DFT results

the fragmentation of gaseous TeOF4⁺ to TeOF3⁺ and a neutral F atom was studied in ωB97M-V//ωB97X-D3(BJ) (remark: not checked against measurements; unsure, as CCSD(T) disagrees; a ground state's spin is unsure), where its reaction energy for dissociation at 0 K equals 2.14 eV.
Within ωB97M-V//ωB97X-D3(BJ), the gas-phase dissociation InCl(OEt)⁻ → In(OEt)⁻ + Cl (remark: not checked against measurements) is found to have a reaction energy for dissociation at 0 K of 4.89 eV.
the gas-phase dissociation InMe2(nPr)⁻ → InMe2 + nPr⁻ was studied in ωB97M-V//ωB97X-D3(BJ) (remark: not checked against measurements), where its reaction energy for dissociation at 0 K equals 2.87 eV.
the gas-phase dissociation SnCl2(NMe3)⁻ (in loosely held pieces) → SnCl(NMe3)⁻ (as loosely held pieces) + Cl was studied in ωB97M-V//ωB97X-D3(BJ) (remark: not checked against measurements), where its reaction energy for dissociation at 0 K equals 4.24 eV.
Within ωB97M-V//ωB97X-D3(BJ), the gas-phase dissociation SiH2(OEt)⁺ → SiH2⁺ + OEt (remark: not checked against measurements; a structure keeps a stray imaginary mode) is found to have a reaction energy for dissociation at 0 K of 5.81 eV.
the gas-phase dissociation Se(iPr)Cl⁺ → Se(iPr)⁺ + Cl was studied in ωB97M-V//ωB97X-D3(BJ) (remark: not checked against measurements), where its reaction energy for dissociation at 0 K equals 2.74 eV.
Within ωB97M-V//ωB97X-D3(BJ), the gas-phase dissociation AlMe2(SiMe3)⁻ → AlMe(SiMe3) + CH3⁻ (remark: not checked against measurements) is found to have a reaction energy for dissociation at 0 K of 3.64 eV.
Within ωB97M-V//ωB97X-D3(BJ), gas-phase bond cleavage in PH2Cl⁻ yielding PH2 + Cl⁻ (remark: not checked against measurements) is found to have a reaction energy for dissociation at 0 K of 0.41 eV.
Within ωB97M-V//ωB97X-D3(BJ), the gas-phase dissociation SnCl4(OH2)⁻ (in loosely held pieces) → SnCl4⁻ + H2O (remark: not checked against measurements) is found to have a reaction energy for dissociation at 0 K of 0.33 eV.
the gas-phase dissociation Ru(CO)2(PMe3)⁺ → Ru(CO)(PMe3) + CO⁺ was studied in ωB97M-V//ωB97X-D3(BJ) (remark: not checked against measurements; a ground state's spin is unsure), where its reaction energy for dissociation at 0 K equals 9.92 eV.
the AsO2 + Br⁺ dissociation channel of isolated AsO2Br⁺ was studied in ωB97M-V//ωB97X-D3(BJ) (remark: not checked against measurements), where its reaction energy for dissociation at 0 K equals 2.44 eV.
the gas-phase dissociation SnF⁻ → Sn + F⁻ was studied in ωB97M-V//ωB97X-D3(BJ) (remark: not checked against measurements; an atom's spin-orbit lowering may be too small), where its reaction energy for dissociation at 0 K equals 2.64 eV.
the gas-phase dissociation WOBr4⁻ → WOBr3⁻ + Br was studied in ωB97M-V//ωB97X-D3(BJ) (remark: not checked against measurements; unsure, as CCSD(T) disagrees), where its reaction energy for dissociation at 0 K equals 3.20 eV.
the gas-phase dissociation La(iPrCp)⁻ → La⁻ + iPrCp was studied in ωB97M-V//ωB97X-D3(BJ) (remark: not checked against measurements; an atom's spin-orbit lowering may be too small), where its reaction energy for dissociation at 0 K equals 4.36 eV.
the gas-phase dissociation As(tBu)⁺ (rearranged) → As⁺ + tBu was studied in ωB97M-V//ωB97X-D3(BJ) (remark: not checked against measurements; an atom's spin-orbit lowering may be too small), where its reaction energy for dissociation at 0 K equals 3.95 eV.
Within ωB97M-V//ωB97X-D3(BJ), the gas-phase dissociation borazine⁺ → H5B3N3⁺ (SMILES [B]1NBNBN1) + H (remark: not checked against measurements) is found to have a reaction energy for dissociation at 0 K of 1.27 eV.
the gas-phase dissociation Hdmamp⁺ → (CH3)2NCHC(CH3)2OH⁺ + H (parent molecule: 1-dimethylamino-2-methyl-2-propanol) was studied in ωB97M-V//ωB97X-D3(BJ) (remark: not checked against measurements), where its reaction energy for dissociation at 0 K equals 1.61 eV.
the gas-phase dissociation Lu(OH)2⁺ → Lu(OH)⁺ + OH was studied in ωB97M-V//ωB97X-D3(BJ) (remark: not checked against measurements), where its reaction energy for dissociation at 0 K equals 5.10 eV.
the gas-phase dissociation OsOF2⁻ → OsOF + F⁻ was studied in ωB97M-V//ωB97X-D3(BJ) (remark: not checked against measurements), where its reaction energy for dissociation at 0 K equals 3.69 eV.
Within ωB97M-V//ωB97X-D3(BJ), the gas-phase dissociation GaMe3(PH3)⁺ → GaMe3 + PH3⁺ (remark: not checked against measurements) is found to have a reaction energy for dissociation at 0 K of 2.11 eV.
Within ωB97M-V//ωB97X-D3(BJ), the gas-phase dissociation GaMe2(SH)⁻ → GaMe2⁻ + SH (remark: not checked against measurements) is found to have a reaction energy for dissociation at 0 K of 3.00 eV.
the gas-phase dissociation GeH2(AsH3)⁺ → GeH2⁺ (as loosely held pieces) + AsH3 was studied in ωB97M-V//ωB97X-D3(BJ) (remark: not checked against measurements), where its reaction energy for dissociation at 0 K equals 1.69 eV.
Within ωB97M-V//ωB97X-D3(BJ), the reaction ZrCl4(NH3)⁺(g) → ZrCl4⁺(g) + NH3(g) (remark: not checked against measurements) is found to have a reaction energy for dissociation at 0 K of 2.23 eV.
the gas-phase dissociation Li(Me-amd)⁺ → Li⁺ + Me-amd (Me-amd: N,N'-dimethylacetamidinato) was studied in ωB97M-V//ωB97X-D3(BJ) (remark: not checked against measurements), where its reaction energy for dissociation at 0 K equals 2.63 eV.